First-principles data

With rev-vdW-DF2, we obtain for the band of the O-H stretch of hydrogen-bonded OH bonded to Si (the lower in wavenumber of 2 such; one mode per cell) at the reacting site after the step Hf-O-H* + SiCl4 → Hf-O-SiCl3* + HCl (earlier: HfCl4 binds at O-H and loses Cl as HCl, then H2O replaces the grafted group's Cl with OH, releasing HCl (three times)) on (101)-oriented alpha-cristobalite SiO₂ with 4.9 Q3 Si-OH surface sites per nm² (A_cell = 1.6 nm²) (remark: the product may have lower forms) a mean length of the stretching bonds of 0.991 Å.

Calculations on the band of the Si-Cl stretch of Cl bonded to Si (one mode per cell) at the reacting site before the step H(g) + Cl* → HCl(g) (at a surface Si atom) on Cl-capped (001) face of silicon with 2×1 periodicity (A_cell = 2.4 nm²) with GGA-PBEsol yield a mean length of the stretching bonds of 2.062 Å.